Simulation summary

DD-RSH-CAM gives interstitial Au in CuAu-ordered Ga0.5Al0.5As (an ordered alloy) a nearest-neighbour distance d_NN of Au (neighbour: As), charge +1 of 2.53 Å and a nearest-neighbour distance d_NN of Au (neighbour: As), charge -1 of 2.42 Å.